Crystal  Space group  System  Theory  Remark  Result
Sc4TeS5  C2/m  temperature: 300  Boltzmann equation in the hybrid HSE06  -  average lattice thermal conductivity at 300 K from the Boltzmann transport equation (HSE06) 4.25 W/m-K; smallest principal value of the HSE06 BTE lattice thermal conductivity tensor at 300 K 2.18 W/m-K; highest-to-lowest directional ratio of lattice thermal conductivity κl at 300 K obtained by solving the BTE with HSE06 3.15; avg. phonon linewidth/frequency (300 K, BTE, HSE06) 1.81 %; wave-like tunneling fraction of κL at 300 K from the Boltzmann transport equation with HSE06 5.12 %
Li₃FeV₄O₁₂  No. 1  temperature: 300  Boltzmann equation in the hybrid HSE06  without scattering by spins  average lattice thermal conductivity at 300 K from the Boltzmann transport equation (HSE06) 2.06 W/m-K; smallest principal value of the HSE06 BTE lattice thermal conductivity tensor at 300 K 1.61 W/m-K; highest-to-lowest directional ratio of lattice thermal conductivity κl at 300 K obtained by solving the BTE with HSE06 1.57
Ag₂CdSnTe₄  No. 121  temperature: 300  Boltzmann equation in the hybrid HSE06+D3  -  average lattice thermal conductivity at 300 K from the Boltzmann transport equation (HSE06) 0.974 W/m-K; smallest principal value of the HSE06 BTE lattice thermal conductivity tensor at 300 K 0.80 W/m-K; highest-to-lowest directional ratio of lattice thermal conductivity κl at 300 K obtained by solving the BTE with HSE06 1.32; avg. phonon linewidth/frequency (300 K, BTE, HSE06) 4.56 %; wave-like tunneling fraction of κL at 300 K from the Boltzmann transport equation with HSE06 10.87 %
Al₄As₂O₉  No. 55  temperature: 300  Boltzmann equation in the hybrid HSE06  -  average lattice thermal conductivity at 300 K from the Boltzmann transport equation (HSE06) 16.15 W/m-K; smallest principal value of the HSE06 BTE lattice thermal conductivity tensor at 300 K 12.27 W/m-K; highest-to-lowest directional ratio of lattice thermal conductivity κl at 300 K obtained by solving the BTE with HSE06 1.68; avg. phonon linewidth/frequency (300 K, BTE, HSE06) 0.84 %; wave-like tunneling fraction of κL at 300 K from the Boltzmann transport equation with HSE06 3.28 %